DFT results

BiInAg4 in F-43m, #216, neutral Ag antisite on the In site, 24-atom cell by N12-SX -> calculated gap between filled and empty levels 0.000 eV
ZnGeO3 ilmenite, Rh dopant on a Zn site, 1 in 8 by hybrid DFT (HSE06) -> calculated gap between filled and empty levels 1.595 eV, net spin moment of the cell 1 μB, largest spin moment on one atom 0.799 μB
ilmenite NiTiO3 in R-3, Sn substituting for Ni, 25% Sn by EV93 (remark: not the ground state) -> calculated gap between filled and empty levels 0.487 eV
chalcostibite CuSbS2, I dopant on a S site (4-fold site), 12.5% I by rMGGAC -> calculated gap between filled and empty levels 0.000 eV
MgK2C2O6 in R-3m, #166, neutral vacant C site, 33-atom cell by hybrid DFT (HSE06) -> calculated gap between filled and empty levels 2.450 eV, net spin moment of the cell 4 μB, largest spin moment on one atom 1.395 μB
HgPbO3 in R-3, neutral H interstitial, 40-atom cell by hybrid DFT (HSE06) -> calculated gap between filled and empty levels 0.000 eV
ordered SnS1.5Te0.5, neutral vacant Sn site (next to 5 S and 1 Te) in a sheet, 36-atom cell by HISS -> calculated gap between filled and empty levels 1.082 eV
Ca3Sr3As4P2 in P-62m, #189, Si dopant on a P site, 1 in 6 by DFT (r2SCAN) -> calculated gap between filled and empty levels 0.000 eV
Ga4B2As3Sb3 in P3m1 by hybrid DFT (HSE06) -> calculated gap between filled and empty levels 0.035 eV
InGa2As3 in P31m, Sb substituting for As (next to 4 Ga), 1 in 18 by vdW-DF3-opt1 -> calculated gap between filled and empty levels 0.000 eV
ordered GeSb2S1.5Te2.5 in Cm, #8, In dopant on a Ge site (site 2 of 2), 1 in 6 by hybrid DFT (HSE06) -> calculated gap between filled and empty levels 0.000 eV
MoCaSiO5 in C2/c, #15, neutral vacant O site (site 2 of 3), 32-atom cell by HSE03 -> calculated gap between filled and empty levels 0.770 eV, net spin moment of the cell 8 μB, largest spin moment on one atom 1.218 μB
In2Ga3As4Sb in I-4m2, neutral Sb-on-Ga antisite (site 2 of 2), 30-atom cell by hybrid DFT (HSE06) -> calculated gap between filled and empty levels 0.000 eV
ordered Ga0.75Al0.25P0.25As0.75 in P3m1, #156, S dopant on a P site, 1 in 4 by hybrid DFT (HSE06) -> calculated gap between filled and empty levels 0.000 eV
beta-PbO2 in P42/mnm, Lu substituting for Pb, 12.5% Lu by DFT (r2SCAN) -> calculated gap between filled and empty levels 0.000 eV
Al6As5Sb in P3m1, neutral As-on-Al antisite (site 4 of 6), 48-atom cell by revTPSS -> calculated gap between filled and empty levels 0.036 eV
wurtzite BeO, Si dopant on a Be site, 1 in 24 by LAK -> calculated gap between filled and empty levels 3.834 eV
akimotoite (MgSiO3) in R-3, #148, Ru dopant on a Si site, 1 in 14 by hybrid DFT (HSE06) -> calculated gap between filled and empty levels 2.533 eV, net spin moment of the cell 2 μB, largest spin moment on one atom 1.595 μB
Fr2GeP2 in Ibam, #72, neutral vacant P site, 30-atom cell by DFT-PBEsol -> calculated gap between filled and empty levels 0.097 eV
Y5Sc3Sb8 in R-3m, neutral Sb vacancy (next to 2 Sc and 4 Y), 32-atom cell by rev-vdW-DF2 -> calculated gap between filled and empty levels 0.000 eV
Mo3Te4 in R-3, #148 by mTASK (remark: doubtful) -> calculated gap between filled and empty levels 0.095 eV
Sn4CdSe5 in I4, #79, neutral Cd antisite on the Se site (next to 2 Cd and 4 Sn), 30-atom cell by hybrid DFT (HSE06) -> calculated gap between filled and empty levels 0.000 eV
Cu3N in Pm-3m, As substituting for Cu, 8.33% As by AM05 -> calculated gap between filled and empty levels 0.000 eV
PtPdTe2Se2 in Pc, I substituting for Te (next to 1 Pd, 2 Pt and 1 Se), 1 in 8 by rev-vdW-DF2 -> calculated gap between filled and empty levels 0.000 eV
InAgSe2O8 in C2/m, #12, N dopant on an O site (site 2 of 3), 1 in 32 by DFT-PBEsol -> calculated gap between filled and empty levels 0.000 eV
Zn2HgS2Te in Imm2, #44, In dopant on a Hg site, 1 in 5 by BEEF-vdW -> calculated gap between filled and empty levels 0.000 eV
ordered PbS0.4Se0.6 in C2/m, #12, neutral interstitial Cu atom, 30-atom cell by DFT-PBEsol -> calculated gap between filled and empty levels 0.000 eV, calculated widest gap near the Fermi level 0.401 eV
CdCN2 in R-3m, #166, Fe dopant on a Cd site, 1 in 13 by M08-SO -> calculated gap between filled and empty levels 5.900 eV, net spin moment of the cell 4 μB, largest spin moment on one atom 3.702 μB
TaAs in I41md, #109, Pb dopant on a Ta site, 1 in 18 by DFT (r2SCAN) -> calculated gap between filled and empty levels 0.000 eV
ZnHg2STe2 in Cm, #8, As dopant on a Te site (site 2 of 4), 8.33% As by r2SCAN+D4 -> calculated gap between filled and empty levels 0.000 eV
MoTe2 in P-6m2, #187, As dopant on a Te site (site 2 of 3), 16.7% As by TASK -> calculated gap between filled and empty levels 0.000 eV
NiMg4O5 in C2/m, #12, Fe dopant on a Ni site, 1 in 5 by hybrid DFT (HSE06) -> calculated gap between filled and empty levels 3.308 eV, net spin moment of the cell 12 μB, largest spin moment on one atom 3.642 μB